Calculated properties

At the HSE03 level, an ultrathin sheet of hafnium platinum zirconium telluride (HfPtZr2Te8) (remark: doubtful: this k-mesh is coarse for a metal) shows a WF of 4.64 eV.
According to PET-OMAD-S (machine-learned potential), zirconium titanium germanide (ZrTiGe2) in P4/mmm has a lowest zone-center optical phonon frequency (negative if imaginary) of 70.70 cm⁻¹.
At the DFT (r2SCAN) level, ZnGeS3 in R3m shows a density of states within about 0.2 eV of the Fermi energy of 0.219 states/eV per atom.
At the DFT (r2SCAN) level, rubidium lithium cobalt fluoride (Rb2LiCo3F12) in C2/m shows a computed k-mesh bandgap (can be wider than the actual bandgap, values under 0.1 eV given as 0) of 1.24 eV.
According to DFT (LDA), Pb3ZnO4 in Cm has a hole effective mass mh* harmonically averaged over directions of 0.469 m_0.
According to DFT (LDA), WMoN2 in P3m1 has a V/N of 9.8 Å³/atom.
According to DFT (r2SCAN), antiperovskite ZnCo3N (FM state) (remark: doubtful: it includes the strain energy of another functional's geometry) has a ΔHf of -0.09 eV atom⁻¹.
According to SevenNet-0 (machine-learned potential), ruthenium nickel silicide (RuNi4Si10) in R-3m has a VRH shear modulus G of 17.62 GPa, a Hill-averaged Young's modulus of 50.87 GPa, a second-order elastic constant C11 of 173.6 GPa, a second-order elastic constant C12 of 137.7 GPa, a second-order elastic constant C13 of 135.3 GPa and a second-order elastic constant C33 of 195.5 GPa.
At the DFT-PBE level, Nb3Zr2C2N3 in I4mm (+3% (100) biaxial strain) shows a density of states within about 0.2 eV of the Fermi energy of 0.381 states/eV per atom, a total energy per atom referenced to zero strain of 30.06 meV per atom and an average of the two in-plane principal stresses (tension taken as positive) of 13.39 GPa.
According to DFT (r2SCAN), Ga5PAs3Sb in R3m has a V/N of 23.4 Å³/atom.
According to DFT-PBE, Al2PAs in R3m has a hole effective mass mh* harmonically averaged over directions of 0.277 m_0, a VRH shear modulus G of 43.33 GPa, a Hill-averaged Young's modulus of 108.9 GPa, a second-order elastic constant C11 of 140.4 GPa and a second-order elastic constant C12 of 46.05 GPa.
According to DFT-PBE, vanadium cobalt indium carbide (V12Co8In3C6) in Fm-3m has a ΔHf of -0.06 eV atom⁻¹.